{"compound": "CaO(100)/B6O(01-12)", "method": "r2SCAN+rVV10", "separation work [J m⁻²]": 1.44, "shortest interfacial contact distance [angstrom]": 1.46, "interfacial dipole [eV]": -3.06}
{"compound": "InGaAs (87.5% In)/In0.5Al0.3125Ga0.1875As heterostructure, strained to In0.625Al0.375As (001)", "method": "HSE06 + SOC", "conduction-band edge of the second layer above that of the first layer [eV]": 0.447, "valence-band edge of the first layer above that of the second layer [eV]": 0.225, "calculated band gap of the first layer [eV]": 0.362, "calculated band gap of the second layer [eV]": 1.03}